crystal, symmetry, system, functional, remark, isotropic ¹⁷⁷Hf hyperfine coupling a [MHz], axial ¹⁷⁷Hf hyperfine coupling b (A∥ = a + 2b) [MHz]
HfO2, Pca21, "Ti on Hf's site, charge +2, spin 1, about C1 symmetry, nucleus: Hf with 7 O at 2.10 to 2.22 Å, 3.26 Å from the atom with the most spin", r2SCAN on HSE06 geometries, "hardly checked against measurements for such a metal; a lower, rearranged state exists; the electron may be partly the host's own; the isotropic part lacks core polarization", -7.22, -0.28